Computed values

compound	symmetry	system	theory	thermopower at 300 K for a doping level of 1e+18 cm⁻³ [μV K⁻¹]	thermopower at 300 K for a doping level of 1e+19 cm⁻³ [μV K⁻¹]	thermopower at 300 K for a doping level of 1e+20 cm⁻³ [μV K⁻¹]
Mg3CdO4	Pmmm	conduction electrons	r²SCAN+SOC	-346	-162	-45